Crystal	System	Functional	Remark	Smallest bonded O–O distance [angstrom]	Longest O–O bond [angstrom]	Vertical distance above the highest heavy atom of the adsorbate-free surface [angstrom]
hydroxylated α-cristobalite SiO2(101) (single silanols, 4.9 OH/nm²)	O atom (in C6H18N3O3Sn; bonded to 2 O) of the adsorbed product of the step O-Sn(NMe2)3* + O3 → O-Sn(NMe2)2(NMeCH2-OOOH)* (earlier: Sn(NMe2)4 binds at O-H and loses NMe2 as HNMe2), coverage 0.61 per nm²	r2SCAN+rVV10	the product may have lower forms	1.42	1.45	1.0
Ru(0001), with a quarter layer of O in hcp hollows (2×2)	O atom (bonded to 2 O) of intact adsorbed O3, coverage 0.99 per nm²	r2SCAN+rVV10	at best metastable, as a reacted form is lower	1.38	1.47	1.5